Within r2SCAN meta-GGA, InY2SbO7 in Ama2, orthorhombic (on the lattice of Y2InBiO7) is found to have a mean NN distance of 2.078 angstrom and a Sb-site bond length averaged over the 6 nearest neighbours of 1.992 angstrom.